First-principles data

Q: What does Boltzmann equation in r2SCAN+U+rVV10 give for trigonal Co7Si6O12Cl14 (space group P-3) (temperature: 300)?
A: The mean width of the phonons, as a share of their frequency, in r2SCAN+U with dispersion forces at 300 K is 2.5 % and the share of the lattice thermal conductivity that is tunnelling between modes at 300 K by the Boltzmann equation in r2SCAN+U is 13.71 %.